| crystal | space group | functional | ε_1 at 633 nm | ε″(633 nm) |
|---|---|---|---|---|
| LaCu2SiP | I4mm | r²SCAN | 5.8 | 18 |
| TiCuB | Cmcm | r²SCAN | 7.5 | 20 |
| YScMgCo | P4mm | r²SCAN | 1.4 | 16 |
| TiTa2Si6 | C222 | r²SCAN | 16 | 16 |
| ordered AgGa1.5Al1.5 | C2/m | r²SCAN | -31 | 27 |
| Ti2BiAs | P63/mmc | r²SCAN | 9.7 | 15 |
| Y6CO2N3 | C2/m | r²SCAN | 4.2 | 3.3 |
| YMoN2 | Pnma | r²SCAN | 11 | 10 |
| PdPt3In4 | R3 | r²SCAN | -6.0 | 25 |
| Ca3CuAu6Ge4 | Imm2 | r²SCAN | -1.0 | 20 |
| HfTaSe4 | P2/m | r²SCAN+rVV10 | 1.2 | 11 |
| Cs3In2I5Br2 | I4/mmm | r²SCAN+rVV10 | 3.1 | 0.13 |
| Ca2NiRh | R3m | r²SCAN+rVV10 | 3.1 | 15 |
| ScHf3Ni2 | Pmc2_1 | r²SCAN | 1.2 | 19 |
| NiBi3 | P21/m | r²SCAN+rVV10 | -5.8 | 24 |
| NbPt12Sn3 | P4/mmm | r²SCAN | 15 | 36 |
| Pt2AuIn | I4/mmm | r²SCAN | -2.5 | 17 |
| Mg2TiIr5B2 | P4/mbm | r²SCAN | 8.4 | 20 |
| Sr2NiZn3 | Pmm2 | r²SCAN | -11 | 11 |
| C15 ZrFe2 | - | r²SCAN | -1.5 | 28 |
| ordered ZrGa0.5Al2.5 | Pbam | r²SCAN | -0.48 | 12 |
| MnRuSi2 | Pmma | r²SCAN | 6.5 | 14 |
| CaLa3Ru | Pm-3m | r²SCAN | -0.73 | 13 |
| HfZrIr4Zn2 | P4/mmm | r²SCAN | -8.1 | 25 |